Calculated properties

crystal & system & method & remark & pseudocubic lattice parameter, shortest axis [Å] & middle pseudocubic lattice parameter [Å] & pseudocubic long-axis length [Å] \\
\hline
calcium-doped ZrO₂, antipolar orthorhombic phase (Pbca), 6.25% of cation sites doped, 3.12% of oxygen sites vacant as compensation & in-plane cell vectors of the polar phase's (001) plane scaled by 0% biaxial strain, own orientation of lowest energy, one special quasi-random Zr₃₀Ca₂O₆₂ cell & r2SCAN+rVV10 & not checked against measurements & 5.091 & 5.122 & 5.221 \\
N-doped antipolar Pbca Hf₀.₅Zr₀.₅O₂ (3.12% of anion sites) with charge-compensating vacancies on 1.56% of the O sites & in-plane cell vectors of the polar phase's (111) plane scaled by 0% biaxial strain, own orientation of lowest energy, one special quasi-random Hf₁₆Zr₁₆O₆₁N₂ cell & r2SCAN & not checked against measurements & 5.049 & 5.094 & 5.252 \\
P42/nmc-phase ZrO₂ whose cation sites are 3.12% Y and whose anion sites are 1.56% Cl & fully relaxed, single Zr₃₁YO₆₃Cl SQS & HSE06 & not checked against measurements; the tetragonal cell is distorted, and is tetragonal only on average & 5.120 & 5.132 & 5.279 \\
erbium-doped ZrO₂, antipolar orthorhombic phase (Pbca), 6.25% of cation sites doped, 1.56% of oxygen sites vacant as compensation & in-plane cell vectors of the polar phase's (111) plane scaled by 0% biaxial strain, own orientation of lowest energy, one special quasi-random Zr₃₀Er₂O₆₃ cell & PBEsol & not checked against measurements & 5.042 & 5.102 & 5.257 \\
tetragonal (P42/nmc) ZrO2 with Ga on 9.38% of the cation sites and V on 9.38% of the cation sites & stress-free, one quasi-random Zr26Ga3V3O64 cell & r2SCAN & not checked against measurements; the tetragonal cell is distorted, and is tetragonal only on average & 5.051 & 5.071 & 5.301 \\
O-deficient antipolar orthorhombic (Pbca) HfO₂ with 3.12% of the O sites vacant, uncompensated & sharing the in-plane lattice of the polar phase's (001) film at -2% biaxial strain, in the orientation where its own energy is lowest, Hf₃₂O₆₂ computational cell & r2SCAN & not checked against measurements & 4.927 & 5.140 & 5.232 \\
co-substituted antipolar Pbca-Hf₀.₅Zr₀.₅O₂ with Al at a cation fraction of 6.25% and Cl at an anion fraction of 3.12% & fully relaxed, single Hf₁₅Zr₁₅Al₂O₆₂Cl₂ SQS & r2SCAN & not checked against measurements & 5.024 & 5.100 & 5.274 \\
antipolar orthorhombic (Pbca) ZrO2 with N on 3.12% of the anion sites and Cl on 3.12% of the anion sites & stress-free, Zr32O60N2Cl2 cell & r2SCAN+rVV10 & not checked against measurements & 5.071 & 5.119 & 5.291 \\
6.25 cat.% La + 6.25 cat.% Sc co-doped tetragonal ZrO₂ (P42/nmc) with compensating O vacancies on 3.12% of O sites & fully relaxed, single Zr₂₈La₂Sc₂O₆₂ SQS & r2SCAN & not checked against measurements; the tetragonal cell is distorted, and is tetragonal only on average & 5.133 & 5.134 & 5.200 \\
HfO₂ (polar orthorhombic Pca2₁) doped with Er on 6.25% of the cation sublattice and charge-balanced by vacancies on 1.56% of O sites & in-plane cell vectors of the polar phase's (111) plane scaled by +2% biaxial strain, own orientation of lowest energy, one special quasi-random Hf₃₀Er₂O₆₃ cell & r2SCAN+rVV10 & not checked against measurements & 5.076 & 5.105 & 5.286 \\
polar orthorhombic (Pca21) ZrO₂ with Ce on 6.25% of the cation sites & in-plane cell vectors of the polar phase's (111) plane scaled by +1% biaxial strain, own orientation of lowest energy, one special quasi-random Zr₃₀Ce₂O₆₄ cell & LDA & not checked against measurements & 5.067 & 5.078 & 5.248 \\
antipolar orthorhombic (Pbca) Hf0.5Zr0.5O2 with Y on 12.5% of the cation sites and F on 6.25% of the anion sites & stress-free, one quasi-random Hf14Zr14Y4O60F4 cell & LDA & not checked against measurements & 5.010 & 5.069 & 5.218 \\
monoclinic (P21/c) Hf0.5Zr0.5O2 with Mg on 6.25% of the cation sites and Nb on 12.5% of the cation sites & stress-free, one quasi-random Hf13Zr13Nb4Mg2O64 cell & HSE06 & not checked against measurements & 5.105 & 5.160 & 5.290 \\
La/Ta co-substituted Pca2₁ Hf₀.₅Zr₀.₅O₂ (La on 6.25% of cation sites, Ta on 6.25% of cation sites) & in-plane cell vectors of the polar phase's (001) plane scaled by -2% biaxial strain, own orientation of lowest energy, one special quasi-random Hf₁₄Zr₁₄La₂Ta₂O₆₄ cell & LDA & not checked against measurements & 4.934 & 5.112 & 5.240 \\
Y/Ta co-substituted Pca2₁ Hf₀.₅Zr₀.₅O₂ (Y on 6.25% of cation sites, Ta on 6.25% of cation sites) & in-plane cell vectors of the polar phase's (001) plane scaled by +2% biaxial strain, own orientation of lowest energy, one special quasi-random Hf₁₄Zr₁₄Y₂Ta₂O₆₄ cell & r2SCAN+rVV10 & not checked against measurements & 4.992 & 5.151 & 5.361 \\
monoclinic (P21/c) ZrO2 with Ge on 3.12% of the cation sites and Ce on 3.12% of the cation sites & stress-free, one quasi-random Zr30GeCeO64 cell & PBEsol & not checked against measurements & 5.137 & 5.189 & 5.330 \\
calcium-doped HfO₂, antipolar orthorhombic phase (Pbca), 6.25% of cation sites doped, 3.12% of oxygen sites vacant as compensation & in-plane cell vectors of the polar phase's (001) plane scaled by 0% biaxial strain, own orientation of lowest energy, one special quasi-random Hf₃₀Ca₂O₆₂ cell & PBEsol & not checked against measurements & 5.022 & 5.073 & 5.238 \\
antipolar orthorhombic Pbca HfO₂ & film constrained in plane to the (101) net of the polar phase, biaxially strained by +3%, in its own energetically favored orientation & r2SCAN & not checked against measurements & 5.101 & 5.150 & 5.181 \\
antipolar orthorhombic (Pbca) HfO2 with La on 12.5% of the cation sites and compensating vacancies on 3.12% of the O sites, with the dopants clustered on neighbouring sites & variable-cell relaxation to zero stress, Hf₂₈La₄O₆₂ supercell & r2SCAN+rVV10 & not checked against measurements & 5.064 & 5.153 & 5.266 \\
polar orthorhombic (Pca21) HfO2 with Sr on 6.25% of the cation sites and compensating vacancies on 3.12% of the O sites & clamped to the polar phase's (001) plane at -2% biaxial strain, in its own lowest orientation, one quasi-random Hf30Sr2O62 cell & PBEsol & not checked against measurements & 4.922 & 5.149 & 5.278 \\
Hf₀.₅Zr₀.₅O₂ (polar orthorhombic Pca2₁) doped with Gd on 6.25% of the cation sublattice and charge-balanced by vacancies on 1.56% of O sites & in-plane cell vectors of the polar phase's (001) plane scaled by +2% biaxial strain, own orientation of lowest energy, one special quasi-random Hf₁₅Zr₁₅Gd₂O₆₃ cell & PBEsol & not checked against measurements & 4.993 & 5.154 & 5.364 \\
antipolar orthorhombic (Pbca) Hf0.5Zr0.5O2 with Ti on 12.5% of the cation sites & clamped to the polar phase's (001) plane at +2% biaxial strain, in its own lowest orientation, one quasi-random Hf14Zr14Ti4O64 cell & r2SCAN+rVV10 & not checked against measurements & 4.891 & 5.096 & 5.340 \\
germanium and cerium co-doped o-Hf₀.₅Zr₀.₅O₂ (Pbcn), dopant contents 3.12% Ge and 3.12% Ce of cation sites & fully relaxed, single Hf₁₅Zr₁₅GeCeO₆₄ SQS & r2SCAN & not checked against measurements & 4.952 & 5.219 & 5.711 \\
orthorhombic (oIII, Pca2_1) ZrO₂ with 1.56% of its oxygen sites left vacant without charge compensation & sharing the in-plane lattice of the polar phase's (001) film at +2% biaxial strain, in the orientation where its own energy is lowest, Zr₃₂O₆₃ computational cell & LDA & not checked against measurements & 4.942 & 5.117 & 5.317 \\
tetragonal (P42/nmc) HfO2 with Y on 12.5% of the cation sites and compensating vacancies on 3.12% of the O sites & clamped to the polar phase's (001) plane at -2% biaxial strain, in its own lowest orientation, one quasi-random Hf28Y4O62 cell & r2SCAN+rVV10 & not checked against measurements; the tetragonal cell is distorted, and is tetragonal only on average & 4.956 & 5.139 & 5.170 \\
antipolar orthorhombic (Pbca) Hf0.5Zr0.5O2 with La on 6.25% of the cation sites and H on 3.12% of the anion sites & stress-free, one quasi-random Hf15Zr15La2O62H2 cell & PBEsol & not checked against measurements & 5.039 & 5.094 & 5.254 \\
tetragonal (P42/nmc) Hf₀.₅Zr₀.₅O₂:Tm with Tm at a cation-site fraction of 12.5% and compensating V_O at an O-site fraction of 3.12% & fully relaxed, single Hf₁₄Zr₁₄Tm₄O₆₂ SQS & r2SCAN & not checked against measurements & 5.113 & 5.118 & 5.157 \\
vacancy-compensated, anion-doped Pca2₁ ZrO₂ with N on 3.12% of anion sites and 1.56% of O sites empty & sharing the in-plane lattice of the polar phase's (111) film at -2% biaxial strain, in the orientation where its own energy is lowest, Zr₃₂O₆₁N₂ computational cell & r2SCAN+rVV10 & not checked against measurements & 5.041 & 5.070 & 5.221 \\
ZrO₂ (polar orthorhombic Pca2₁) doped with Gd on 12.5% of the cation sublattice and charge-balanced by vacancies on 3.12% of O sites & in-plane cell vectors of the polar phase's (001) plane scaled by 0% biaxial strain, own orientation of lowest energy, one special quasi-random Zr₂₈Gd₄O₆₂ cell & PBEsol & not checked against measurements & 5.099 & 5.153 & 5.279 \\
erbium-doped Hf₀.₅Zr₀.₅O₂, antipolar orthorhombic phase (Pbca), 6.25% of cation sites doped, 1.56% of oxygen sites vacant as compensation & in-plane cell vectors of the polar phase's (001) plane scaled by +2% biaxial strain, own orientation of lowest energy, one special quasi-random Hf₁₅Zr₁₅Er₂O₆₃ cell & r2SCAN & not checked against measurements & 4.968 & 5.167 & 5.382 \\
polar orthorhombic (Pca21) ZrO2 with Lu on 6.25% of the cation sites and compensating vacancies on 1.56% of the O sites & clamped to the polar phase's (111) plane at 0% biaxial strain, in its own lowest orientation, one quasi-random Zr30Lu2O63 cell & PBEsol & not checked against measurements & 5.060 & 5.101 & 5.256 \\
strontium and niobium co-doped HfO₂, monoclinic P21/c polymorph, 3.12% and 6.25% of cation sites respectively & fully relaxed, single Hf₂₉Nb₂SrO₆₄ SQS & LDA & not checked against measurements & 5.056 & 5.151 & 5.215 \\